First-principles data

At the DFT-PBEsol level, Mn8Ta3TiW4 (Pm-3m, no. 221) shows a ρ of 13.75 g/cc, a mean nearest-neighbour distance of 2.575 Å, a lattice constant a of 5.974 Å and an average distance from the W site to its 8 nearest neighbors of 2.587 Å. According to r2SCAN+rVV10, PbC2O4 (lead oxalate) (C2/c, no. 15) has a ρ of 5.439 g/cc, a mean nearest-neighbour distance of 1.428 Å, a lattice constant a of 10.46 Å, a b lattice parameter of 5.316 Å, a length of lattice vector c of 7.705 Å and a lattice parameter β (conventional cell) of 122.7 °.